formula & space group & system & theory & energy of formation [eV] \\
\hline
ordered Cd₀.₅Zn₀.₅O & P3m1, no. 156 & neutral cadmium interstitial, 36-atom host supercell, chemical potentials taken from the elemental phases & DFT (PBEsol) & 1.79 \\
NiCoFe & I4mm, no. 107 & neutral cobalt vacancy defect, 27-atom host supercell, chemical potentials taken from the elemental phases & PET-OMat-S (machine-learned potential) & 1.59 \\